Computed values

Boltzmann equation in r²SCAN+U predicts that Mn2CoO3 (space group P4_2/mmc) (temperature: 300) (remark: without scattering by spins) has an average lattice thermal conductivity at room temperature (r2SCAN+U) of 6.87 W/m·K, a lowest directional κ_L at room temperature (r2SCAN+U, phonon BTE) of 6.31 W/m·K and a r2SCAN+U Boltzmann-transport phonon thermal conductivity anisotropy factor (highest/lowest direction) at room temperature of 1.26.
Boltzmann equation in r²SCAN+U predicts that nickel germanate (Ni2GeO4) (space group Fd-3m) (temperature: 300) (remark: without scattering by spins) has an average lattice thermal conductivity at room temperature (r2SCAN+U) of 35.8 W/m·K, a lowest directional κ_L at room temperature (r2SCAN+U, phonon BTE) of 35.85 W/m·K and a r2SCAN+U Boltzmann-transport phonon thermal conductivity anisotropy factor (highest/lowest direction) at room temperature of 1.00.
Boltzmann equation in r²SCAN+U predicts that Tb2CrTaO7 (space group P4122) (temperature: 300) (remark: without scattering by spins) has an average lattice thermal conductivity at room temperature (r2SCAN+U) of 1.28 W/m·K, a lowest directional κ_L at room temperature (r2SCAN+U, phonon BTE) of 1.21 W/m·K and a r2SCAN+U Boltzmann-transport phonon thermal conductivity anisotropy factor (highest/lowest direction) at room temperature of 1.17.
Boltzmann equation in r²SCAN+U predicts that ZnMoO2 (space group P42/mmc) (temperature: 300) (remark: without scattering by spins) has an average lattice thermal conductivity at room temperature (r2SCAN+U) of 18.8 W/m·K, a lowest directional κ_L at room temperature (r2SCAN+U, phonon BTE) of 18.61 W/m·K and a r2SCAN+U Boltzmann-transport phonon thermal conductivity anisotropy factor (highest/lowest direction) at room temperature of 1.02.
Boltzmann equation in r²SCAN+U gives MnZn4O5 (space group I-4m2) (temperature: 300) (remark: without scattering by spins) an average lattice thermal conductivity at room temperature (r2SCAN+U) of 29.5 W/m·K, a lowest directional κ_L at room temperature (r2SCAN+U, phonon BTE) of 25.04 W/m·K and a r2SCAN+U Boltzmann-transport phonon thermal conductivity anisotropy factor (highest/lowest direction) at room temperature of 1.27.
Boltzmann equation in r²SCAN+U predicts that Cu5Cs3O4 (space group C2/m) (temperature: 300) has an average lattice thermal conductivity at room temperature (r2SCAN+U) of 0.37 W/m·K, a lowest directional κ_L at room temperature (r2SCAN+U, phonon BTE) of 0.25 W/m·K, a r2SCAN+U Boltzmann-transport phonon thermal conductivity anisotropy factor (highest/lowest direction) at room temperature of 2.04, a mean fractional linewidth ⟨Γ/ω⟩ at room temperature from the r2SCAN+U phonon Boltzmann equation of 6.19 % and a relative contribution of phonon coherences to the lattice thermal conductivity at room temperature (BTE, r2SCAN+U) of 42.38 %.
Boltzmann equation in r²SCAN+U gives ZnFeGaO4 (space group Imma) (temperature: 300) (remark: without scattering by spins) an average lattice thermal conductivity at room temperature (r2SCAN+U) of 19.8 W/m·K, a lowest directional κ_L at room temperature (r2SCAN+U, phonon BTE) of 19.55 W/m·K and a r2SCAN+U Boltzmann-transport phonon thermal conductivity anisotropy factor (highest/lowest direction) at room temperature of 1.04.
Boltzmann equation in r²SCAN+U predicts that V4FeMgO12 (space group C2/c) (temperature: 300) (remark: without scattering by spins) has an average lattice thermal conductivity at room temperature (r2SCAN+U) of 1.32 W/m·K, a lowest directional κ_L at room temperature (r2SCAN+U, phonon BTE) of 1.20 W/m·K and a r2SCAN+U Boltzmann-transport phonon thermal conductivity anisotropy factor (highest/lowest direction) at room temperature of 1.17.